Computed values

We ran r²SCAN + SOC on the Mn-Ag-Zn compound MnAgZn4 in P4/mmm and found that its anisotropy constant K is -0.42 MJ/m³ and its MAE is -0.23 meV per magnetic atom.
We ran r²SCAN+rVV10 on a film of cubic SrZrO3(100) on As2O5(100) and found that its closest atomic contact across the interface is 2.03 angstrom.